DFT results

- (011)-oriented Be3GeTe5 surface in P1: r²SCAN+rVV10 (remark: may be polar) E_surf 0.60 J m-2
- (111)-oriented IrSiTe surface in Fdd2: r²SCAN+rVV10 (remark: may be polar) E_surf 1.34 J m-2
- (0001)-oriented cadmium metaarsenate surface in P-31m: r²SCAN E_surf 1.03 J m-2
- (010)-oriented NbSbO5 surface in Cc: r²SCAN E_surf 1.03 J m-2
- NaNbO3 in R3c, (01-12) surface: GGA-PBEsol E_surf 0.83 J m-2
- (210)-oriented dimanganese phosphide surface in Pnma: r²SCAN E_surf 1.57 J m-2
- GaAlSb2 in I-42d, (211) surface: r²SCAN E_surf 0.67 J m-2
- (101)-oriented Ni4Zn2AlGe surface in I4/mmm, no spin: r²SCAN E_surf 1.44 J m-2